First-principles data

According to PBE+D3(BJ), a two-dimensional crystal of monoclinic HfSnS₂Se₂ [Pm] (layer count 1) (remark: doubtful) has a WF of 5.92 eV.
At the DFT (PBEsol) level, the (112̄0) face of hexagonal TiTaSi₂ [P6̄m2] (8.7 Å slab) shows a WF of 3.58 eV.
At the DFT (PBE) level, the (001) surface of FeB-type TiSi [Pnma] (5.0 Å film) shows a WF of 4.30 eV.
According to RPBE, the (1 0 0) face of orthorhombic nickel germanide [Pnma] (10.6 Å slab) has a WF of 4.29 eV.
At the DFT (r2SCAN) level, the (1 0 0) face of monoclinic VReSi₄ [C2/m] (19.1 Å slab) shows a WF of 4.56 eV.
At the DFT (PBE) level, the (1 0 0) face of orthorhombic TiVSi₂ [Immm] (6.8 Å slab) shows a WF of 4.00 eV.
At the DFT (PBEsol) level, the (1 1 0) face of Heusler MnCo₂Si [Fm3̄m] (7.9 Å slab) shows a WF of 4.91 eV.
At the DFT (PBE) level, a (110)-oriented film of Sc₂PtZn (roughly 9 angstroms thick) shows a WF of 3.12 eV.